[r2SCAN molecular dynamics] SiO2, recoiling Si atom, α-quartz structure, bonded to 4 O, 180-atom cell at 0 K, kicked along [0.27 -1 0.73 -0.64], 49° from pointing at a bonded neighbour, on a line that passes 1.2 Å from the O atom 3.3 Å ahead: peak displacement of the struck atom (11.9 eV recoil) = 1.61 angstrom, peak displacement of the struck atom (14.3 eV recoil) = 1.83 angstrom, peak displacement of the struck atom (17.2 eV recoil) = 2.07 angstrom, peak displacement of the struck atom (20.6 eV recoil) = 2.34 angstrom, peak displacement of the struck atom (24.8 eV recoil) = 2.71 angstrom, peak displacement of the struck atom (29.7 eV recoil) = 3.21 angstrom
[r2SCAN molecular dynamics] AlSb (F-43m, no. 216), recoil event initiated on the aluminum sublattice, 4-fold coordinated by Sb, 144 atoms in the cell, 0 K, knock-on direction ≈3° from [111] and 3° from an outward bond vector, Sb atom 2.7 Å ahead and 0.1 Å off that line: peak displacement of the struck atom (6.91 eV recoil) = 2.62 angstrom, peak displacement of the struck atom (8.29 eV recoil) = 3.02 angstrom, peak displacement of the struck atom (9.95 eV recoil) = 3.45 angstrom, peak displacement of the struck atom (11.9 eV recoil) = 4.09 angstrom, peak displacement of the struck atom (13.1 eV recoil) = 5.59 angstrom, peak displacement of the struck atom (14.3 eV recoil) = 5.71 angstrom
[r2SCAN molecular dynamics] Sb2Te3, recoil event initiated on the tellurium sublattice, tetradymite structure, site with 3 Sb neighbours, 140 atoms, T = 0 K, r2SCAN+rVV10 lattice, knock-on along [0.68 -1 0.32 0.05] at 28° to the closest bond direction, path passing 1.2 Å from the Te atom 4.1 Å ahead: peak displacement of the struck atom (20.6 eV recoil) = 4.96 angstrom
[r2SCAN molecular dynamics] InGaAs2, recoil event initiated on the gallium sublattice, CuAu-ordered zinc blende, PKA bonded to 4 As, 144-atom supercell, 0 K, recoil along [-0.75 1 0.93], 65° from the nearest bond direction, impact parameter 2.0 Å to the In atom 3.6 Å ahead: peak displacement of the struck atom (6.91 eV recoil) = 3.26 angstrom, peak displacement of the struck atom (7.57 eV recoil) = 4.01 angstrom, peak displacement of the struck atom (8.29 eV recoil) = 5.11 angstrom
[r2SCAN molecular dynamics] WS2, recoil event initiated on the sulfur sublattice, 2H polytype, bonded to 3 W, 168-atom cell at 0 K, r2SCAN+rVV10 lattice, recoil about 3° off [11-20] and 47° from a bonded neighbour, impact parameter 0.2 Å to the S atom 3.2 Å ahead: peak displacement of the struck atom (6.91 eV recoil) = 1.29 angstrom, peak displacement of the struck atom (9.95 eV recoil) = 2.07 angstrom, peak displacement of the struck atom (11.9 eV recoil) = 2.67 angstrom, peak displacement of the struck atom (14.3 eV recoil) = 2.92 angstrom, peak displacement of the struck atom (17.2 eV recoil) = 3.86 angstrom, peak displacement of the struck atom (20.6 eV recoil) = 3.91 angstrom